Simulation summary

According to LDA+U, the (100) TbCo2B2 surface (#139) (film thickness 3.5 Å) (remark: not the ground state) has a density of states within about 0.2 eV of the Fermi energy of 1.110 states/eV per atom, a degree of spin polarisation around E_F of -34.73 % and a highest spin moment of any atom of 5.957 μ_B. At the HSE level, the (010) Ag2Te3 surface (#71) (film thickness 4.3 Å) shows a density of states within about 0.2 eV of the Fermi energy of 0.324 states/eV per atom. At the optPBE-vdW level, the (10-11) Ti2Se3 surface (#167) (film thickness 10.3 Å) shows a density of states within about 0.2 eV of the Fermi energy of 0.657 states/eV per atom. At the r²SCAN level, the (10-10) TaWCo4 surface (#164) (film thickness 8.1 Å) shows a density of states within about 0.2 eV of the Fermi energy of 1.286 states/eV per atom. According to HISS, the (0001) Ag3Ga2 surface (#148) (film thickness 10.7 Å) has a density of states within about 0.2 eV of the Fermi energy of 0.231 states/eV per atom. According to HSE, Mg4MnPd5 (#123) (remark: not the ground state; doubtful) has a density of states within about 0.2 eV of the Fermi energy of 0.299 states/eV per atom. According to GGA-PBEsol, the (100) HfPtPdCu surface (#119) (film thickness 5.9 Å) has a density of states within about 0.2 eV of the Fermi energy of 0.847 states/eV per atom. At the BEEF-vdW level, the (001) HfPd4Au4 surface (#139) (film thickness 7.8 Å) shows a density of states within about 0.2 eV of the Fermi energy of 0.406 states/eV per atom. At the HSE level, the (11-20) surface of SrMg2Rh (R3m) (9.2 Å film) shows a density of states within about 0.2 eV of the Fermi energy of 0.466 states/eV per atom. At the r²SCAN level, the (11-20) LaNiCuGa surface (#160) (film thickness 8.4 Å) shows a density of states within about 0.2 eV of the Fermi energy of 0.738 states/eV per atom. At the MS-PBEl level, the (100) LaNi2BiSb surface (#129) (film thickness 6.8 Å) shows a density of states within about 0.2 eV of the Fermi energy of 0.735 states/eV per atom. At the r²SCAN level, the (101) Cr2Rh3 surface (#139) (film thickness 7.8 Å) (remark: doubtful) shows a density of states within about 0.2 eV of the Fermi energy of 1.106 states/eV per atom, a degree of spin polarisation around E_F of 24.80 % and a highest spin moment of any atom of 3.407 μ_B. At the TASK level, the (100) surface of Hf2In5 (P4/mbm) (15.3 Å film) shows a density of states within about 0.2 eV of the Fermi energy of 0.589 states/eV per atom. According to v2-sregTM, the (110) VMo surface (#227) (film thickness 8.6 Å) (remark: doubtful) has a density of states within about 0.2 eV of the Fermi energy of 1.059 states/eV per atom. According to r²SCAN+SOC, the (100) TaSiP surface (#129) (film thickness 5.1 Å) has a density of states within about 0.2 eV of the Fermi energy of 0.738 states/eV per atom. At the GGA-PBEsol level, CaAg2Zn2 (#139) shows a density of states within about 0.2 eV of the Fermi energy of 0.439 states/eV per atom. At the r²SCAN level, the (001) Sr2Ga2Ge surface (#12) (film thickness 10.5 Å) shows a density of states within about 0.2 eV of the Fermi energy of 0.404 states/eV per atom. At the HSE level, In3GaPSb3 (#160) shows a density of states within about 0.2 eV of the Fermi energy of 0.022 states/eV per atom. According to GGA-PBEsol, the (101) PdAg4Zn5 surface (#123) (film thickness 12.1 Å) has a density of states within about 0.2 eV of the Fermi energy of 0.315 states/eV per atom. At the HISS+SOC level, antifluorite potassium hexabromoiridate shows a density of states within about 0.2 eV of the Fermi energy of 0.496 states/eV per atom. According to HISS, the (100) In4GeS3 surface (#139) (film thickness 13.9 Å) has a density of states within about 0.2 eV of the Fermi energy of 0.211 states/eV per atom. According to GGA-PBEsol, the (100) BaAu3Ge surface (#107) (film thickness 11.9 Å) has a density of states within about 0.2 eV of the Fermi energy of 0.419 states/eV per atom. At the r²SCAN level, the (100) BaAgGa3 surface (#107) (film thickness 4.5 Å) (remark: doubtful) shows a density of states within about 0.2 eV of the Fermi energy of 0.657 states/eV per atom. According to HSEsol, the (100) MnFeCoNi surface (#119) (film thickness 3.5 Å) has a density of states within about 0.2 eV of the Fermi energy of 0.162 states/eV per atom, a degree of spin polarisation around E_F of 57.33 % and a highest spin moment of any atom of 4.215 μ_B. According to LDA, the (100) CsCuF3 surface (#127) (film thickness 6.4 Å) has a density of states within about 0.2 eV of the Fermi energy of 0.228 states/eV per atom and a highest spin moment of any atom of 0.000 μ_B. According to GGA-PBEsol, Hf2Zr3C2N3 (#139) has a density of states within about 0.2 eV of the Fermi energy of 0.249 states/eV per atom, a polycrystalline shear modulus in the Voigt-Reuss-Hill approximation of 188.4 GPa, a VRH Young's modulus of 456.1 GPa, an elastic tensor component C11 of 502.2 GPa, an elastic tensor component C12 of 177.4 GPa and an elastic tensor component C13 of 108.8 GPa. According to GGA-PBEsol, the (001) Zr2Sn surface (#139) (film thickness 14.3 Å) has a density of states within about 0.2 eV of the Fermi energy of 1.699 states/eV per atom. According to GGA-PBEsol, the (101) NiGe4 surface (#125) (film thickness 3.8 Å) (remark: doubtful) has a density of states within about 0.2 eV of the Fermi energy of 0.564 states/eV per atom. According to WC, InSn2 (#139) has a density of states within about 0.2 eV of the Fermi energy of 0.519 states/eV per atom. At the r²SCAN level, the (110) YScAgCu surface (#99) (film thickness 7.2 Å) shows a density of states within about 0.2 eV of the Fermi energy of 0.822 states/eV per atom. At the SG4 level, the (101) Zr4CoPd surface (#124) (film thickness 4.1 Å) shows a density of states within about 0.2 eV of the Fermi energy of 1.266 states/eV per atom. According to r²SCAN, a (001)-cut slab of YSc2Te4 (approximately 13 Å thick, indexed in the ordered unit cell, with S on the outermost Te sites) has a density of states within about 0.2 eV of the Fermi energy of 0.585 states/eV per atom.